Computed values

With PBEsol, we obtain for TlAlSb$_{2}$ [P$\bar{4}$m2] (shear strain of +1.5% between the [100] and [001] directions) a mean distance to the nearest neighbour of 2.729 Å, a shortest distance from Tl to its first shell of neighbours of 2.848 Å and a longest distance from Tl to its first shell of neighbours of 2.861 Å.